DFT results

1. CaLa2Pd3 [P4/mmm]: r²SCAN bulk modulus 64 GPa
2. cubic AuCu4Zr [F-43m, cubic]: r²SCAN bulk modulus 167 GPa